## rubidium mercury tin sulfide (Rb2HgSnS4) (I-42m)
r²SCAN results
net magnetic moment: 0.0 μB/atom

## intermetallic Li2BaAu (P-3m1)
r²SCAN results
formation energy: -0.4 eV/atom

## B2 Ca1 O2 S2 (R-3)
r²SCAN results
density: 2.15 g/cm³
energy above competing phases: 32 meV/atom
cohesive energy: 5.72 eV/atom

## Li3AlF6 (Pna21)
r2SCAN+rVV10 results
formation energy: -3.5 eV/atom
lab value: formation enthalpy = -3383.6 kJ/mol (298 K)

## Ag1 Br3 Ge1 (R3c)
r2SCAN+rVV10 results
volume: 28 Å³/atom

## Al1 Cs1 I7 Sb1 (P3m1)
r2SCAN+rVV10 results
net magnetic moment: 0.0 μB/atom

## thallium mercury zinc sulfide (Tl2HgZnS4) (P3m1)
r2SCAN+rVV10 results
hole mass in the heaviest direction: 1.05 mₑ
holes' distance to the next band at their edge: 0.53 eV
electrons' least distance to the next band, among the states near their edge: 1.51 eV
holes' least distance to the next band, among the states near their edge: 0.32 eV
mean mass of the heavier carrier: 0.69 mₑ
contrast between the electrons' and the holes' directions: 1.3

## Ca(SCN)2 (Immm)
r²SCAN results
net magnetic moment: 0.0 μB/atom

## Br2 In1 O1 Sc1 (Cmcm)
HSE results
calculated band gap: 2.8 eV

## As2 Ba2 O2 Zn3 (I4/mmm)
r2SCAN with independent particles and r2SCAN's gap, at long wavelengths results
long-wave birefringence by independent particles: 0.002
long-wave refractive index by independent particles: 3.01

## intermetallic TmPt4Al (I4/mmm), element: Al
r2SCAN, with a core hole results
mean Al 2p3/2 binding energy with a core hole: 73.03 eV
range of the Al 2p3/2 binding energies over the sites: 0.00 eV

## molybdenum sulfoselenide (P-3m1), temperature: 300, bands: hse06, carriers: holes, doping: 19
strained cells' stresses (r2SCAN+rVV10) results
longitudinal modulus, as AMSET was given it: 103 GPa

## lithium calcium arsenide (LiCaAs) (Pnma)
HSE06+D3 results
calculated band gap: 1.6 eV

## S2 Se1 Zr2 (Cc)
r²SCAN results
density: 5.12 g/cm³
energy above competing phases: 37 meV/atom
cohesive energy: 5.70 eV/atom
states at Fermi level: 0.45 per eV per atom

## B2 C1 Mo1 Os1 (P63mc)
time-dependent LDA results
main peak of electron energy loss by TDDFT: 27.9 eV

## cesium thorium oxide (Cs4Th3O8) (R-3m)
HSE results
calculated band gap: 3.4 eV

## potassium fluoborate (I41/amd)
r2SCAN+rVV10 results
net magnetic moment: 0.0 μB/atom

## germanium disulphide (Pnma), gap: HSE06, wavelength: 589, thickness: 500
r2SCAN with independent particles and HSE06's gap, at 589 nm results
refractive index at 589 nm, if that lies below the direct gap: 2.43
birefringence at 589 nm, if that lies below the direct gap: 0.037

## Pd2SbI2 (R3m)
GGA-PBEsol results
logarithmic mean energy of the phonons that couple: 8.0 meV
London penetration depth without defects: 92 nm
coherence length without defects: 3699 nm
product of λ and the phonons' mean square energy: 41 meV²

## intermetallic Li2RhCu (R-3m)
r²SCAN results
volume: 13 Å³/atom

## tetragonal CsAuCl3 perovskite (I4/mmm)
an independent-particle absorption spectrum (r2SCAN+rVV10, shifted to HSE06's gap) results
remark: on HSE06's gap
birefringence at 589 nm: 0.301
refractive index at 589 nm: 1.56

## Na2AgSbS3 (Cm)
r²SCAN results
density: 3.68 g/cm³
energy above competing phases: 43 meV/atom
cohesive energy: 3.09 eV/atom

## Cd1 Ge2 O6 Zn1 (R3)
r²SCAN results
hole mass in the heaviest direction: 5.91 mₑ
holes' distance to the next band at their edge: 0.32 eV
electrons' least distance to the next band, among the states near their edge: 3.79 eV
holes' least distance to the next band, among the states near their edge: 0.04 eV

## sodium lithium gallium telluride (Na2LiGa3Te6) (I4/mcm)
r2SCAN+rVV10 results
formation energy: -0.7 eV/atom

## rubidium molybdenum nitride (Rb3MoN3) (C2/m)
r²SCAN results
formation energy: -0.4 eV/atom

## Ta2Pt3Se8 (Pbam)
r²SCAN results
formation energy: -0.7 eV/atom

## TlI-type stannous sulfide
r2SCAN with spin-orbit coupling results
inversion energy by r2SCAN (negative if inverted): 1.51 eV

## barium imide (R3m)
r²SCAN results
density: 4.86 g/cm³
energy above competing phases: 40 meV/atom
cohesive energy: 3.75 eV/atom

## Ta2Si2CN4 (P-6m2)
r2SCAN+rVV10 results
net magnetic moment: 0.0 μB/atom

## platinic oxide (Fd-3m)
r²SCAN results
net magnetic moment: 0.0 μB/atom

## In2 K1 P1 S2 (P-4m2)
r2SCAN+rVV10 results
calculated band gap: 1.6 eV

## B2 O6 Pb1 Po1 (R-3)
r²SCAN results
volume: 13 Å³/atom